Computed values

compound	case	functional	minimum Ru-Cu distance [angstrom]	ruthenium solute charge by Bader partitioning [e]	expansion normal to the boundary relative to the clean boundary [angstrom]
Ru at the Σ5 (210)[001] symmetric tilt grain boundary in fcc Cu	substitutional at Cu site, 3.5 solute atoms/nm²	r²SCAN	2.62	-0.11	0.03